DFT results

* 4H-SiC (P6_3mc), (Ga(Si) + F(i)) complex, 4H polytype, charge -1, spin 1/2, on the hexagonal site of Si, about C1 symmetry, nucleus: C with 4 Si at 1.88 to 1.89 Å, 2.81 Å from the atom with the most spin: PBEsol on HSE06 geometries (remark: this charge is never the stable one) A_iso(¹³C) 17.6 MHz, ¹³C anisotropic hyperfine parameter b (A∥ = a + 2b) 6.00 MHz, local spin population from Voronoi analysis 0.058 electrons
* C (Fd-3m), (Al(C) + Sn(C)) complex, charge 0, spin 1/2, about Cs symmetry, nucleus: C with 4 C at 1.50 to 1.55 Å, 4.33 Å from the atom with the most spin, mean of 2 alike: r2SCAN on HSE06 geometries (remark: in a test radical the isotropic part was over 25% off the all-electron value) A_iso(¹³C) 18.4 MHz, ¹³C anisotropic hyperfine parameter b (A∥ = a + 2b) 1.69 MHz